Computed values

* Ta₂SiGe in Pmm2, neutral Si vacancy (V_Si), 32-atom cell: DFT-r2SCAN mean outward shift of the defect site's first shell of neighbours -0.064 Å, largest shift of a host atom 0.372 Å
* RhPt₅Pd₄ in P4/mmm: DFT-PBEsol density of states within about 0.2 eV of the Fermi level 1.814 states/eV per atom, shear modulus (Hill average) 75.87 GPa, Young's modulus (Hill average) 207.1 GPa, elastic constant C11 381.1 GPa, elastic constant C12 173.2 GPa, elastic constant C13 217.7 GPa
* Mn₄Co₄SiGe₃ in Pm: DFT-r2SCAN density 7.615 g/cm³, mean distance to the nearest neighbour 2.377 Å, lattice constant a 5.882 Å, lattice constant b 3.788 Å, lattice constant c 6.865 Å, β of the conventional cell 90.22 °
* La₃Zn₈GaIn₃ in P1, far pair: HSE12 (remark: doubtful: it includes the strain energy of another functional's geometry) interaction energy of the pair (negative for attraction) -0.017 eV
* Y₃CuAg₂ in P4/mmm: vdW-DF3-opt1 (remark: doubtful) density of states within about 0.4 eV of the Fermi level 0.780 states/eV per atom
* Sr2NiF6 in P-3m1: PBEsol+DMFT largest lasting moment of a d shell in the paramagnet 1.928 μB, largest instantaneous moment of a d shell 1.946 μB
* Ge₃Si₁₁ in Cm: DFT-PBEsol lattice constant a 16.91 Å, lattice constant b 3.885 Å, lattice constant c 9.500 Å
* Ti3Co3NiPtAl2 in Cm: DFT-r2SCAN volume 13.3 Å³/atom
* Y₂Co₂Zn in P4/mbm: HSEsol density of states within about 0.4 eV of the Fermi level 0.543 states/eV per atom
* Cr₃Al in Pm-3n, Sn substitutional on Al (Sn_Al), 1 in 8: r²SCAN+rVV10 density of states within about 0.4 eV of the Fermi level 0.674 states/eV per atom
* Cs₂KNiF₆ in Fm-3m, Ba substitutional on Cs (Ba_Cs), 1 in 8: DFT-PBEsol density of states within about 0.4 eV of the Fermi level 0.362 states/eV per atom, spin polarisation near the Fermi level 52.74 %, net spin moment of the cell 5 μB, largest spin moment on one atom 1.001 μB
* Cd₃HgSe₂Te₂ in Pm, Sb substitutional on Se (Sb_Se) (next to 3 Cd and 1 Hg), 1 in 8: PBEsol+D3(BJ) (remark: doubtful) net spin moment of the cell 0.442 μB, largest spin moment on one atom 0.152 μB